| compound | space group | functional | result |
|---|---|---|---|
| InGaAl3Sb5 | Cm, no. 8 | HSE06 hybrid DFT | calculated bandgap energy 1.36 eV |
| Ba4PbBr10 | I4/m, no. 87 | r2SCAN meta-GGA | formation energy from the elements -2.36 eV per atom |